Task: estimate the Eliashberg theory (on r²SCAN's linear response, with PBEsol's spin-orbit correction) result for HfTe (space group P4/nmm) (spin-orbit: if heavy).
Answer: superconducting temperature by isotropic Eliashberg theory in r2SCAN, with any correction for spin-orbit coupling 0.4 K, superconducting temperature by anisotropic Eliashberg theory in r2SCAN, with any correction for spin-orbit coupling 0.7 K, electron-phonon coupling λ in r2SCAN, with any correction for spin-orbit coupling 0.46, logarithmic mean energy of the phonons that couple in r2SCAN, with any correction for spin-orbit coupling 9.7 meV, Sommerfeld coefficient γ in r2SCAN, with any correction for spin-orbit coupling 3.77 mJ/(mol K²) and London penetration depth without defects in r2SCAN, with any correction for spin-orbit coupling 119 nm

Q: What does hybrid DFT (HSE06) give for BiTcPaLi (space group F-43m)?
A: The energy of formation is -0.22 eV/atom.

Q: What does DFT (r2SCAN) give for the (10-1) facet of Nb2TiC3 (space group C2/m)?
A: The surface energy is 1.65 J/m2.

Task: estimate the r²SCAN's bands fitted to HSE06's (without spin-orbit coupling) result for wurtzite AlAs (temperature: 300, bands: hse06, carriers: holes, doping: 19).
Answer: band gap of the bands used, in HSE06 2.40 eV

Q: What does Boltzmann equation in r²SCAN+U give for Cu2Ac2O5 (space group Pbam) (temperature: 300) (remark: without scattering by spins)?
A: The mean lattice thermal conductivity in r2SCAN+U at 300 K is 3.15 W/(m K), the lattice thermal conductivity in its worst direction at 300 K by the Boltzmann equation in r2SCAN+U is 2.53 W/(m K) and the ratio of the best direction's lattice thermal conductivity to the worst's at 300 K by the Boltzmann equation in r2SCAN+U is 1.72.

Task: estimate the DFT (r2SCAN) result for the (010) surface of ScGe3 (space group Cmcm).
Answer: surface energy 1.06 J/m2

Q: What does DFT (r2SCAN) give for LiLa2O6As (space group P-1) (temperature: 300)?
A: The lattice thermal conductivity in its best direction at 300 K by the Boltzmann equation in r2SCAN is 5.77 W/(m K), the mean lattice thermal conductivity with one isotope of each element at 300 K by the Boltzmann equation in r2SCAN is 4.67 W/(m K), the share of the heat-carrying phonons' scattering that is by four-phonon collisions at 300 K by the Boltzmann equation in r2SCAN is 4.9 %, the free path beyond which half of the heat is carried at 300 K by the Boltzmann equation in r2SCAN is 31.8 nm, the lattice thermal conductivity along a at 300 K by the Boltzmann equation in r2SCAN is 5.47 W/(m K) and the lattice thermal conductivity along b at 300 K by the Boltzmann equation in r2SCAN is 5.44 W/(m K).

Task: estimate the r²SCAN+U result for Cu2La2O5 (space group Pnma) (temperature: 300).
Answer: share of the heat-carrying phonons' scattering that is by four-phonon collisions at 300 K by the Boltzmann equation in r2SCAN+U 4.4 % and free path beyond which half of the heat is carried at 300 K by the Boltzmann equation in r2SCAN+U 90.0 nm

Task: estimate the hybrid DFT (HSE06) result for ZnSn(BO3)2 (space group R-3).
Answer: energy of formation -2.08 eV/atom

Q: What does DFT (r2SCAN) give for HfW2N4 (space group Pnnm)?
A: The energy of formation is -1.10 eV/atom.

Q: What does DFT (r2SCAN) give for PbNb3Zr4 (space group Im-3m)?
A: The volume is 21.2 Å³/atom.

Q: What does DFT (r2SCAN) give for PtYSi3 (space group I4mm)?
A: The bulk modulus is 131 GPa.